Al3Ir (P63/mmc, No. 194), freestanding 0.64-nm-thick (11-20)-oriented thin film, 3 atomic layers
functional: PBEsol + non-self-consistent spin-orbit coupling on rescaled r²SCAN geometries
density of states at the Fermi level: 0.378 states/(eV atom)

cobalt (Co) (P63/mmc, No. 194), freestanding 0.79-nm-thick (0001)-oriented thin film, 4 atomic layers, with 9.6 N atoms/nm² adsorbed in an ordered layer on the top face
functional: RPBE on rescaled PBEsol geometries
remark: a lower magnetic state may have been missed
density of states at the Fermi level (per atom of the conductor): 1.04 states/(eV atom)

zirconium mononitride (ZrN) (Fm-3m, No. 225), F randomly substituted for N, 12.0 per 100 lattice sites, or 24% of the N sites
functional: LDA on PBEsol geometries
remark: many defects may have changed form on relaxing
density of states at the Fermi level: 0.38 states/(eV atom)

zirconium disilicide (ZrSi2) (Cmcm, No. 63), freestanding 2.48-nm-thick (010)-oriented thin film, 16 atomic layers, both faces Si-terminated and cut 2.14 Å above the next Zr layer
functional: RPBE on rescaled r²SCAN geometries
density of states at the Fermi level: 0.379 states/(eV atom)